Computed values

r2SCAN run on tetragonal Co₅Al₄Si [P4/mmm] finished: lowest E_f (antisite pair) = -0.24 eV
r²SCAN+rVV10 run on Na2LiCuMg2Te4 [C2/m] finished: mass density = 4.22 g/cm3, energy relative to the most stable decomposition products = 4 meV/atom, E_coh = 3.11 eV atom⁻¹
r2SCAN run on Zr2GeN [P63/mmc] finished: Wulff-shape surface energy Σγ_hkl A_hkl/ΣA_hkl = 1.61 J/m², fractional area of the dominant set of symmetry-equivalent faces on the Wulff polyhedron = 32 %, flatness of the Wulff construction = 1, degree of elongation of the equilibrium particle shape = 1.44, particle sphericity from the Wulff construction = 0.94, ΔE_f (5 nm particle) = -1.073 eV atom⁻¹
r²SCAN+rVV10 run on hexagonal K₂Zr₃Pd₉P₇ [P-6] finished: K_0 = 133 GPa
r2SCAN run on triclinic K₁₂Cd₆Te₁₁ [P1] finished: volume = 39.4 Å^3/atom
r2SCAN run on orthorhombic Ni₈Zn₃GeSi₁₂ [Imm2] finished: magnetic moment = 0.00 μ_B/atom
the study of adsorption in HSE06+D4 (starting from r²SCAN's structures) run on Ga2AlIrO6 [P21/m], (100) surface (remark: at this coverage) finished: ΔE_H* (HSE06+D4) = 1.72 eV
LDA run on rhombohedral Mg₂AlNbO₆ [R3] finished: K_0 = 181 GPa
r²SCAN+U+rVV10 run on triclinic Cs₂Li₂Ni₃Mn₂O₆(AsO₄)₂ [P-1] (remark: the magnetic order is undecided) finished: maximum local moment m_max = 2.73 Bohr magnetons, saturation magnetization = 0.28 T, energy advantage of parallel spin alignment over the best alternative arrangement = -19.9 meV per magnetic atom
r²SCAN+rVV10 run on La3CTe [Pm-3m], (110) surface finished: specific surface energy = 0.75 J/m²
r2SCAN run on monoclinic Bi₂Zr₅O₁₃ [P2₁/c] finished: ΔE_f = -3.10 eV atom⁻¹
r2SCAN run on Pt7Cu2 [P-31m] finished: ΔE_f = -0.10 eV atom⁻¹